- tetragonal rutile SnO2, complex of a Sn-site vacancy and a Nb dopant on a Sn site: DFT-HSE06 (remark: the host may rearrange around Nb_Sn–v_Sn(0); Nb_Sn–v_Sn can rearrange into a lower defect; v_Sn(0) can rearrange into a lower defect; the host may rearrange around v_Sn(0); v_Sn can rearrange into a lower defect) binding energy (positive if they attract) (Fermi level at mid-gap) 1.75 eV, binding energy (positive if they attract) (between neutral defects) 3.17 eV
- rhombohedral LaAlO3, complex of an O-site vacancy and a N dopant on an O site: PBE0 binding energy (positive if they attract) (N_O(+1) + v_O(+2) → N_O–v_O(+3)) 0.35 eV, binding energy (positive if they attract) (N_O(0) + v_O(+2) → N_O–v_O(+2)) 0.39 eV, binding energy (positive if they attract) (N_O(-1) + v_O(+2) → N_O–v_O(+1)) 0.58 eV, binding energy (positive if they attract) (N_O(-1) + v_O(+1) → N_O–v_O(0)) 0.36 eV, binding energy (positive if they attract) (N_O(-1) + v_O(0) → N_O–v_O(-1)) 0.17 eV
- Al3 B1 C3 [#185], C self-interstitial: DD-RSH-CAM transition level above valence band (+2/+1) 0.71 eV, transition level below conduction band (+2/+1) 2.20 eV, transition level above valence band (+1/-2) 1.39 eV, transition level below conduction band (+1/-2) 1.53 eV, transition level above valence band (-2/-3) 2.78 eV, transition level below conduction band (-2/-3) 0.13 eV
- Ba1 F1 P1 Zn1 [#129], Al dopant on a Zn site, growth conditions giving the lowest defect formation energy: r²SCAN with HSE06 band edges (remark: further charges may be stable) formation energy with Fermi level at valence band top (charge +1) -0.99 eV, formation energy with Fermi level at valence band top (charge 0) 0.22 eV